compound; space group; system; theory; remark; ΔEf [eV]
Ga2InP3; No. 31; neutral In-on-Ga antisite defect (In(Ga)) (site 2 of 2), 24-atom cell, μi = μi(pure element); MACE-MPA-0 (machine-learned potential); -; 0.53
ordered Hg0.5Cd0.5Se0.5Te0.5; No. 160; neutral Te monovacancy (V(Te)), 28-atom cell, μi = μi(pure element); PET-OMat-S (machine-learned potential); -; 1.31
Pd2Pt3Ba8; No. 12; neutral Pd monovacancy (V(Pd)), 26-atom cell, μi = μi(pure element); PET-OMat-S (machine-learned potential); -; 0.63
Al2PtBa; No. 160; neutral Al monovacancy (V(Al)) (site 1 of 2), 32-atom cell, μi = μi(pure element); SevenNet-l3i5 (machine-learned potential); -; 1.18
Ir2Y5Sb; No. 69; neutral Ir-on-Sb antisite defect (Ir(Sb)), 32-atom cell, μi = μi(pure element); hybrid DFT (HSE06); doubtful: it includes the strain energy of another functional's geometry; 1.27
FrNaH2; P4/nmm; neutral H interstitial, 32-atom cell, from the pure elements; hybrid DFT (HSE06); doubtful: it includes the strain energy of another functional's geometry; 2.32
La2Pt3NiSi4; P-4m2; neutral Pt vacancy (4-fold site), 30-atom cell, from the pure elements; DFT (r2SCAN); -; 2.69
AuPd2Pt9; No. 123; neutral Pd-on-Pt antisite defect (Pd(Pt)) (site 2 of 4), 24-atom cell, μi = μi(pure element); rSCAN; doubtful: it includes the strain energy of another functional's geometry; -0.06
InGa3PAs3; Pmm2; neutral As-on-In antisite, 32-atom cell, from the pure elements; hybrid DFT (HSE06); doubtful: it includes the strain energy of another functional's geometry; 2.27
BiIrO4; No. 2; neutral Bi monovacancy (V(Bi)), 36-atom cell, μi = μi(pure element); DFT (r2SCAN); doubtful; 5.08
ordered HfS1.25Se0.5Te0.25; No. 8; neutral Hf monovacancy (V(Hf)) (next to 3 S, 1 Se and 2 Te), 24-atom cell, μi = μi(pure element); rVV10; doubtful: the cell, or its vacuum, may be too small for this result; 4.67
Pd6YCa; No. 187; neutral Ca-on-Pd antisite defect (Ca(Pd)) (site 2 of 2), 24-atom cell, μi = μi(pure element); DFT (PBEsol); -; -0.23
Sc2Pd8Te; P4/mmm; neutral Pd-on-Sc antisite, 33-atom cell, from the pure elements; r2SCAN+SOC; doubtful: it includes the strain energy of another functional's geometry; 3.62
Ru2Co2PtAl5; P4mm; neutral Al vacancy (site 1 of 5), 40-atom cell, from the pure elements; BEEF-vdW; doubtful: it includes the strain energy of another functional's geometry; 2.21
CsVN2; Fd-3m; neutral V vacancy, 32-atom cell, from the pure elements; MACE-MPA-0 (machine-learned potential); -; 7.36
cubic MnTlCl3; -; neutral Li at an interstitial site (Li(i)), 30-atom cell, μi = μi(pure element); DFT (LDA); doubtful: it includes the strain energy of another functional's geometry; -0.31
Hf3S2SeTe3; No. 8; neutral Te monovacancy (V(Te)) (site 3 of 3), 27-atom cell, μi = μi(pure element); MS0; doubtful: it includes the strain energy of another functional's geometry; 2.66
InSb3S2Te4; P1; neutral S-on-Te antisite (next to 1 S, 3 Sb and 2 Te), 30-atom cell, from the pure elements; HSE06+D3(BJ); doubtful: it includes the strain energy of another functional's geometry; -0.29
ordered SrAuP0.5As0.5; No. 187; neutral P-on-As antisite defect (P(As)), 24-atom cell, μi = μi(pure element); DFT (r2SCAN); -; -0.02
HgCd5S3Se3; No. 156; neutral S monovacancy (V(S)) (site 3 of 3), 36-atom cell, μi = μi(pure element); DFT (PBEsol); -; 2.69
Zn7Au4Ca3; No. 2; neutral Zn monovacancy (V(Zn)) (next to 4 Au, 4 Ca and 3 Zn), 28-atom cell, μi = μi(pure element); DFT (PBEsol); -; 0.77
Al4Ga3N7; No. 12; neutral Ga monovacancy (V(Ga)) (site 2 of 2), 42-atom cell, μi = μi(pure element); DFT (r2SCAN); -; 5.16
YAuSi; P63mc; neutral Au vacancy, 24-atom cell, from the pure elements; WC; doubtful: it includes the strain energy of another functional's geometry; 2.20
NbSi4C5; No. 119; neutral Si-on-Nb antisite defect (Si(Nb)), 50-atom cell, μi = μi(pure element); r2SCAN+rVV10; doubtful: the cells may differ in a second way, such as a distortion that only some of them made, so their differences needn't come from the stated change; -1.74
Mo3ZrS5Te3; No. 156; neutral S self-interstitial (S(i)), 36-atom cell, μi = μi(pure element); HSE06+D3(BJ); doubtful: it includes the strain energy of another functional's geometry; -0.51
AsSeCl; -; neutral Se-on-Cl antisite in a sheet, 36-atom cell, from the pure elements; hybrid DFT (HSE06); doubtful: it includes the strain energy of another functional's geometry; 1.28
PdCoZr4; No. 124; neutral Zr-on-Pd antisite defect (Zr(Pd)), 24-atom cell, μi = μi(pure element); PET-OMat-S (machine-learned potential); -; 2.28
LaRhNiSnSb; P4/nmm; neutral Rh-on-Sb antisite, 30-atom cell, from the pure elements; DFT (r2SCAN); -; 2.61
ZnSc3O; No. 176; neutral O monovacancy (V(O)), 30-atom cell, μi = μi(pure element); DFT (r2SCAN); -; 6.40
Ga4Zn3Sr2Ge; No. 115; neutral Sr-on-Zn antisite defect (Sr(Zn)) (4-fold site), 30-atom cell, μi = μi(pure element); DFT (r2SCAN); -; 1.10
Al6Ni5Pt; No. 65; neutral C at an interstitial site (C(i)), 36-atom cell, μi = μi(pure element); DFT (PBEsol); -; 2.74
Ca6MoO8; Fm-3m; neutral H interstitial, 30-atom cell, from the pure elements; DFT (PBEsol); doubtful; 0.99